Calculated properties

Q: What does LDA+U give for the (001) surface of InCrO3 (Pnma) (5.2 Å film) (remark: not the ground state; doubtful: it includes the strain energy of another functional's geometry)?
A: The surface energy σ is 1.90 J/m^2.

Q: What does rev-vdW-DF2 give for an AgAuCuSn(11-20) slab (P3m1) (8.4 Å film) (remark: doubtful: it includes the strain energy of another functional's geometry)?
A: The surface energy σ is 0.83 J/m^2.

Task: estimate the DFT (PBEsol) result for the (100) surface of CoNiSi2 (P21) (4.4 Å film).
Answer: surface energy σ 1.61 J/m^2

Task: estimate the OFR2 result for a Ca8PtIn2(001) slab (C2/m) (20.2 Å film) (remark: doubtful: it includes the strain energy of another functional's geometry).
Answer: surface energy σ 0.73 J/m^2

Task: estimate the DFT (PBEsol) result for a PdNi4(100) slab (I4/mmm) (8.9 Å film).
Answer: surface energy σ 2.41 J/m^2

Task: estimate the r2SCAN+D3(BJ)-ATM result for a BaIrIn2(110) slab (Cmcm) (12.3 Å film).
Answer: surface energy σ 1.09 J/m^2

Task: estimate the DFT (PBEsol) result for the (110) surface of ScZr4In5 (P4/mmm) (8.8 Å film).
Answer: surface energy σ 1.36 J/m^2

Q: What does r2SCAN meta-GGA give for an Au5Zn2Al2(001) slab (C2/m) (15.5 Å film) (remark: doubtful: the cells may differ in a second way, such as a distortion that only some of them made, so their differences needn't come from the stated change)?
A: The surface energy σ is 0.70 J/m^2.

Q: What does MACE-MPA-0 (machine-learned potential) give for a SrAuBi2(100) slab (P4/nmm) (4.7 Å film)?
A: The surface energy σ is 0.41 J/m^2.

Q: What does DFT (PBEsol) give for the (010) surface of MoInO4 (Cmmm) (10.2 Å film) (remark: doubtful: the cell isn't fully relaxed)?
A: The surface energy σ is 0.58 J/m^2.

Task: estimate the r2SCAN+SOC result for a CaYCu2Ge2(11-20) slab (P-3m1) (8.4 Å film) (remark: doubtful: it includes the strain energy of another functional's geometry).
Answer: surface energy σ 1.37 J/m^2

Q: What does SevenNet-l3i5 (machine-learned potential) give for a V5Ir4Pt(110) slab (P4/mmm) (7.7 Å film)?
A: The surface energy σ is 2.54 J/m^2.

Task: estimate the HISS result for the (100) surface of KEuPdO3 (C2/m) (12.6 Å film) (remark: doubtful: it includes the strain energy of another functional's geometry).
Answer: surface energy σ 0.70 J/m^2

Q: What does DFT (PBEsol) give for a Ti2FeAl3(10-10) slab (P6_3/mmc) (8.7 Å film)?
A: The surface energy σ is 1.79 J/m^2.

Task: estimate the DFT-LDA result for a Pu2TaRh9(0001) slab (P-3m1) (6.8 Å film).
Answer: surface energy σ 2.22 J/m^2

Q: What does DFT (PBEsol) give for a Fe5CoNi4(110) slab (P4/m) (7.9 Å film)?
A: The surface energy σ is 2.95 J/m^2.

Q: What does r2SCAN+SOC give for a ScZrRuIr(110) slab (F-43m) (6.8 Å film)?
A: The surface energy σ is 2.23 J/m^2.

Task: estimate the DFT (PBEsol) result for a Hg2ZnSTe2(11-20) slab (P3m1) (4.4 Å film).
Answer: surface energy σ 0.17 J/m^2

Task: estimate the vdW-DF-C09 result for a MgPd5Zn2(100) slab (I4/mmm) (10.2 Å film) (remark: doubtful: it includes the strain energy of another functional's geometry).
Answer: surface energy σ 1.92 J/m^2

Task: estimate the HSE06 hybrid DFT result for a CoAg3Cu2(100) slab (C2/m) (12.3 Å film) (remark: doubtful: it includes the strain energy of another functional's geometry).
Answer: surface energy σ 1.07 J/m^2

Task: estimate the DFT (PBEsol) result for the (10-11) surface of CaTiO3 (R-3) (8.7 Å film).
Answer: surface energy σ 0.98 J/m^2

Task: estimate the HSE06 hybrid DFT result for the (100) surface of LuMn2Ge2 (I4/mmm) (5.8 Å film) (remark: doubtful: it includes the strain energy of another functional's geometry).
Answer: surface energy σ 1.47 J/m^2

Task: estimate the N12-SX result for an IrSbTe(001) slab (P2_13) (6.4 Å film) (remark: doubtful: it includes the strain energy of another functional's geometry).
Answer: surface energy σ 1.14 J/m^2

Q: What does MEAM (force field) give for a Pd2Cu7(11-20) slab (P-31m) (9.0 Å film)?
A: The surface energy σ is 1.41 J/m^2.